Q: What does r2SCAN on HSE06 geometries give for a Ti atom occupying a Hf lattice site paired with a N atom occupying an O lattice site (Ti_Hf–N_O) in monoclinic hafnium(IV) oxide (space group P2_1/c) (charge 0, spin 1/2, on the O site with 3 Hf at a mean 2.08 Å, about C1 symmetry, nucleus: O with 3 Hf at 2.04 to 2.14 Å, 2.8 Å from the atom with the most spin) (remark: this charge is never the stable one; in a test radical the isotropic part was over 25% off the all-electron value)?
A: The isotropic part of the ¹⁷O hyperfine tensor is -7.71 MHz and the ¹⁷O anisotropic hfi parameter (A∥ − a)/2 is -4.73 MHz.

Task: estimate the PBEsol on HSE06 geometries result for a Si atom occupying an Al lattice site paired with a Ga atom occupying an Al lattice site (Si_Al–Ga_Al) in theta-aluminum(III) oxide (charge 0, spin 1/2, on the Al site with 4 O at a mean 1.77 Å and the Al site with 4 O at a mean 1.77 Å, about C1 symmetry, nucleus: O with 1 Si at 1.66 Å, 1 Al at 1.80 Å and 1 Ga at 1.95 Å, 1.66 Å from the atom with the most spin) (remark: this charge is never the stable one).
Answer: isotropic part of the ¹⁷O hyperfine tensor -196 MHz, ¹⁷O anisotropic hfi parameter (A∥ − a)/2 -18.7 MHz, nuclear quadrupole coupling constant of ¹⁷O 4.24 MHz and ∫(ρ↑ − ρ↓) dV over the atom's Voronoi cell 0.127 electrons

Task: estimate the DFT-HSE06 result for Al on Zr's site next to N on O's site in monoclinic ZrO2 (space group P21/c) (charge -1, spin 1/2, on the O site with 3 Zr at a mean 2.09 Å, about C1 symmetry, nucleus: O with 3 Zr at 2.05 to 2.16 Å, 2.82 Å from the atom with the most spin) (remark: this charge is never the stable one).
Answer: isotropic part of the ¹⁷O hyperfine tensor -10.7 MHz, ¹⁷O anisotropic hfi parameter (A∥ − a)/2 -4.98 MHz, nuclear quadrupole coupling constant of ¹⁷O 0.75 MHz, η 0.78, ∫(ρ↑ − ρ↓) dV over the atom's Voronoi cell 0.030 electrons and s-projected spin magnetization within the atom's PAW sphere 0.001 electrons

Task: estimate the r2SCAN on HSE06 geometries result for a Hg atom occupying a Si lattice site (Hg_Si) in quartz (silicon(IV) oxide) (space group P3_221) (charge +1, spin 3/2, about C1 symmetry, nucleus: O with 1 Si at 1.67 Å, with the most spin, mean of 2 alike) (remark: a lower, rearranged state exists; the ground state is unsure; in a test radical the isotropic part was over 25% off the all-electron value).
Answer: isotropic part of the ¹⁷O hyperfine tensor -32.2 MHz and ¹⁷O anisotropic hfi parameter (A∥ − a)/2 -41.5 MHz